intermediate in the gas-phase ligand-exchange reaction RhCl(CO)2 + SiH2Cl2 → RhH(CO)2 + SiHCl3, singlet, Rh–Cl not yet broken, Rh–H already formed, no other reacting bond present | PW6B95-D3(BJ)//ωB97X-D3(BJ) (remark: not checked against measurements) | relative enthalpy at 298 K (vs. separated reactants): -83.7 kJ mol⁻¹
Si dangling bond (backed by two C and one N) with added H near the interface of nitrided SiO2 on 4H-SiC(11-20), 0.7 Å from interface 1, 4H-SiC side | HSE06 hybrid DFT (remark: one site in one model; a lower structure may be missing; this method missed its lab check) | binding energy (positive if bound) relative to interstitial H 6.8 Å into the 4H-SiC (Fermi level at the VBM of 4H-SiC): 0.91 eV | binding energy (positive if bound) relative to interstitial H 6.8 Å into the 4H-SiC (Fermi level at mid-gap of 4H-SiC): 3.87 eV | binding energy (positive if bound) relative to interstitial H 6.8 Å into the 4H-SiC (Fermi level at the CBM of 4H-SiC): 2.39 eV